r2SCAN run on Cd3ZnSe3Te [No. 8], uniaxial strain ε = +1.5% along [100] finished: average volume per atom = 28.9 Å³ per atom
MACE-MPA-0 (machine-learned potential) run on Pd10ZnCd [No. 12] finished: lowest ω_opt(Γ) (< 0 if imaginary) = 79.96 cm-1
vdW-DF run on MgScIrCu [No. 216] finished: average volume per atom = 16.7 Å³ per atom
r2SCAN run on TaTiSi2 [Amm2] finished: density = 7.951 g/cm^3, average nearest-neighbour interatomic distance = 2.471 Å, lattice parameter a = 3.678 Å, lattice parameter b = 3.465 Å, c-axis length = 9.341 Å, average distance from the Ta site to its 7 nearest neighbors = 2.632 Å
MACE-MPA-0 (machine-learned potential) run on ZrTiMo [I4mm] (remark: without LO-TO splitting) finished: ω_max(Γ) = 214 cm-1
vdW-DF2 run on CaIrNiSi2 [No. 119] finished: N(E) within ~0.2 eV of E_F = 0.617 states/eV per atom, modulus of rigidity (Hill average) = 42.57 GPa, aggregate Young's modulus Y (VRH) = 111.9 GPa, single-crystal elastic constant C11 = 166.7 GPa, single-crystal elastic constant C12 = 50.61 GPa, single-crystal elastic constant C13 = 76.44 GPa
HSE06 run on BaGa2O4 [No. 88] finished: lowest ω_opt(Γ) (< 0 if imaginary) = -83.94 cm-1
SCAN+rVV10 run on Sr2RuTlO6 [Fm-3m] (remark: not the ground state) finished: total magnetic moment per atom = 0.30 μB per atom